DFT results

Within PBEsol on HSE06 geometries, a chromium dopant on a gallium site in InGaZnO$_{4}$ (#10) (Ga and Zn ordered in rows, charge +2, spin 1/2, about Cs symmetry, nucleus: Ga with 5 O at 1.86 to 2.10 Å, 3.33 Å from the atom with the most spin, mean of 2 alike) (remark: the isotropic part lacks core polarization) is found to have an isotropic ⁶⁹Ga hyperfine coupling a of 3.64 MHz and an axial ⁶⁹Ga hyperfine coupling b (A∥ = a + 2b) of 0.33 MHz.
Interstitial silicon diffusion in Nb$_{2}$N (#162) was studied in RPBE on r²SCAN geometries (remark: not checked against measurements; a lower, disordered structure isn't counted), where its migration barrier (within the (001) plane) equals 2.17 eV, its migration barrier (in all three dimensions) equals 2.66 eV, its solution energy at the highest saddle (against bulk Si) equals 5.37 eV, its energy of the true interstitial above the lowest form, where it takes a host atom's site equals 0.41 eV and its migration barrier as a true interstitial, never resting on a host atom's site equals 1.76 eV.
Within r²SCAN with semicore states, a Zn atom (bonded to 4 O at 2.02 to 2.11 Å) in amorphous In-Ga-Zn oxide (In:Ga:Zn = 1:1:4) (defect-free, quenched sample 4) (remark: such values missed their lab check; a learned potential made the glass) is found to have a quadrupole coupling C_Q of ⁶⁷Zn of 26.2 MHz.
Within HISS, V_O near the a-Al$_{2}$O$_{3}$/a-InGaZnO$_{4}$ interface (0.2 Å into the amorphous InGaZnO4 from interface 1, total charge 0, reaction: the O vacancy + H2 → 2 H on its cations) (remark: one path at one site in one model; not checked against measurements) is found to have a reaction energy (final less initial state) of 0.39 eV.
Within r²SCAN+rVV10, single Pd atom on suspended 1H-MoS$_{2}$ monolayer with a 21.8° 5-7 tilt grain boundary having Mo-Mo bonds (where it lands) (remark: this method missed its lab check) is found to have a distance from the sheet's mid-plane of 1.43 Å.
Within HSE06 ΔSCF, an O atom (bonded to 2 Si at 1.62 to 1.64 Å with an angle of 132°; 3.9 Å from the defect's centre; 1.7 Å into the Si from the interface) at a regular Si-Si bond with added H (charge -1; 0.5 Å into the Si from the interface) in a stack of SiO2 on Si(001) (model 3) (remark: atoms' shifts narrowly missed their lab check; one small model of the interface; the passivant doesn't stay bonded at the defect; the named bond stays whole, and another breaks; includes this model's interface dipole) is found to have a core-level O 1s binding-energy shift (relative to the mean line inside the amorphous SiO2 without the defect) of -1.90 eV.
Within r2SCAN, a Ga atom (bonded to 5 O; 2.84 Å from the defect) at interstitial H (charge -1; as a hydroxyl; nearest metals Ga at 2.4 Å, Ga at 2.4 Å, Ga at 2.5 Å, Ga at 2.8 Å and Ga at 3.2 Å) in a-Ga$_{2}$O$_{3}$ (remark: such values missed their lab check; a learned potential made the glass; metals trap two of the electrons, and in HSE06 such forms are almost never as stable as charge +1; includes a lasting rearrangement of the glass) is found to have a quadrupole coupling C_Q of ⁷¹Ga of 13.2 MHz and a field-gradient asymmetry η of 0.62.
A surface Co atom (bonded to 6 Si, and to C of the adsorbate; 0.5 Å below the adsorbate-free surface's top heavy atom) beside reacted CF2 (split into CF (on Co and Si) and F (on Si)) on uncovered (111) face of CoSi$_{2}$ with a terminal silicon–cobalt–silicon trilayer (coverage 0.91 per nm²) was studied in RPBE ΔSCF on r²SCAN+rVV10 geometries (remark: its lab check passed, but had no case like this; other products may be lower), where its core-level Co 2p3/2 binding-energy shift (relative to the substrate's own line) equals -0.29 eV.
Within ωB97M-V//ωB97X-D3(BJ), the dissociation of TiClI⁻ into TiCl⁻ and I in the gas phase (remark: not checked against measurements; a ground state's spin is unsure) is found to have a dissociation energy at 0 K of 3.81 eV.
Within HSE06, oxygen on the nitrogen site paired with interstitial hydrogen in Si$_{2}$N$_{2}$O (#36) (charge +1, spin 1/2, about C1 symmetry, nucleus: H with 2 O at 2.34 to 2.42 Å and 2 N at 2.52 to 2.53 Å, part of the defect and with the most spin) (remark: this charge is never the stable one) is found to have an isotropic ¹H hyperfine coupling a of 1418 MHz, an axial ¹H hyperfine coupling b (A∥ = a + 2b) of 1.12 MHz, a net spin on the atom (in its Voronoi cell) of 0.853 electrons and a net s spin on the atom (in its PAW sphere) of 0.380 electrons.
Interstitial C in monoclinic HfO2 (P21/c) (charge -1, spin 1/2, about C1 symmetry, nucleus: O with 4 Hf at 2.12 to 2.32 Å, 2.64 Å from the atom with the most spin) was studied in r²SCAN on HSE06 geometries (remark: this charge is never the stable one; in a test radical the isotropic part was over 25% off the all-electron value), where its isotropic ¹⁷O hyperfine coupling a equals -6.09 MHz and its axial ¹⁷O hyperfine coupling b (A∥ = a + 2b) equals -2.88 MHz.
the gas-phase reaction HfCp(NMe2)3 + H2O → Hf(NMe2)3(OH) + CpH was studied in transition-state theory on ωB97M(2)//PBE0-D3(BJ) (remark: not checked against measurements; the barrier from the reactants' complex may be much higher), where its log10 of the rate per molecule in s⁻¹ under 100 Pa of the co-reactant (200 °C) equals -6.8, its log10 of the rate per molecule in s⁻¹ under 100 Pa of the co-reactant (300 °C) equals -5.2 and its log10 of the rate per molecule in s⁻¹ under 100 Pa of the co-reactant (400 °C) equals -4.1.